First-principles data

[r2SCAN+rVV10] pristine monoclinic ZrO2(-111), C atom (bonded to 3 H and C) of intact adsorbed EtSH, surface concentration Γ = 0.75 nm⁻²: r(C-H) = 1.09 Å, internuclear distance of the carbon-carbon bond = 1.52 Å, vertical position with respect to the top non-H surface atom prior to adsorption = 2.5 Å
[r2SCAN+rVV10] Si(100)-(2×1), with one OH and one H on each dimer, and every OH on the same side of the row, C atom (in C8H25N4Zr; bonded to 3 H and N; one of 8 alike) of reacted Zr(NMe2)4 (turned into C8H25N4Zr (with H from the slab, on O)), coverage 0.85 per nm² (remark: other products may be lower): r(C-H) = 1.10 Å, r(C-N) = 1.45 Å, vertical position with respect to the top non-H surface atom prior to adsorption = 1.9 Å
[r2SCAN+rVV10] am-SiO2 with a surface OH concentration of 4.1 per nm², C atom (in C6H14NSi; bonded to 3 H and Si; one of 2 alike) of the adsorbed product of the step O-H* + SiMe3(NC4H8) → O-SiMe2(NC4H8)* + CH4, surface concentration Γ = 0.69 nm⁻² (remark: one small patch, and a learned potential made the glass; the surface is metastable, as it has a lower form; the product may have lower forms): r(C-H) = 1.09 Å, r(C-Si) = 1.85 Å, vertical position with respect to the top non-H surface atom prior to adsorption = 1.9 Å
[r2SCAN+rVV10] bare α-Al2O3 (0001) substrate, C atom (bonded to H and 2 C; one of 5 alike) of intact adsorbed aniline, surface concentration Γ = 0.73 nm⁻²: r(C-H) = 1.09 Å, internuclear distance of the carbon-carbon bond = 1.40 Å, vertical position with respect to the top non-H surface atom prior to adsorption = 2.6 Å
[r2SCAN+rVV10] gaseous tris(isopropylcyclopentadienyl)lanthanum (La(iPrCp)3), C atom (bonded to 3 H and C; the lower in binding energy of 2 such; one of 4 alike), isolated molecule: r(C-H) = 1.09 Å, internuclear distance of the carbon-carbon bond = 1.53 Å
[r2SCAN+rVV10] clean Ru(0001), C atom (bonded to H, 2 C and Ru; one of 6 alike) of intact adsorbed RuCp2, surface concentration Γ = 0.99 nm⁻² (remark: partly dissociated, with a bond stretched by over 18%; at best metastable, as a reacted form is lower): r(C-H) = 1.08 Å, lower end of the C–C bond-length range = 1.43 Å, largest bonded C–C distance = 1.44 Å, r(C-Ru) = 2.20 Å, vertical position with respect to the top non-H surface atom prior to adsorption = 3.3 Å
[r2SCAN+rVV10] clean NiAl(110), C atom (bonded to 3 H and Al) of intact adsorbed AlMeCl2, surface concentration Γ = 1.08 nm⁻²: r(C-H) = 1.09 Å, r(C-Al) = 1.94 Å, vertical position with respect to the top non-H surface atom prior to adsorption = 3.5 Å
[r2SCAN+rVV10] clean TiN(100), C atom (bonded to H and 2 C; one of 2 alike) of intact adsorbed CoCp(CO)2, surface concentration Γ = 0.86 nm⁻² (remark: partly dissociated, with a bond stretched by over 18%): r(C-H) = 1.08 Å, lower end of the C–C bond-length range = 1.37 Å, largest bonded C–C distance = 1.44 Å, vertical position with respect to the top non-H surface atom prior to adsorption = 3.6 Å